First-principles data

4H-SiC, Na_i, 4H structure, charge state +1, defect density 1e20 cm^-3, orientationally averaged, electron-phonon scattering not included by r²SCAN + T-matrix and Boltzmann transport (remark: this method missed its lab check on dopants that give free carriers; the defect's scattering is probably a little low) -> lattice thermal conductivity at 300 K with defect scattering from force-constant changes only (defect mass neglected) 323 W/mK
ZnInGaO4 (R3m), P on O's site, ordered model, (3 Ga + 1 Zn)-coordinated O site, charge -1, no free-carrier scattering, 1e20 defects/cm³ by PBEsol (partly with r²SCAN force constants) + T-matrix and Boltzmann transport (remark: the same calculation in r2SCAN missed its lab check on dopants that give free carriers; the defect's scattering is probably a little low; the real, disordered material conducts heat much less well) -> lattice thermal conductivity perpendicular to the c axis at 300 K 16.9 W/mK, lattice contribution to the thermal conductivity in the c direction at 300 K 13.9 W/mK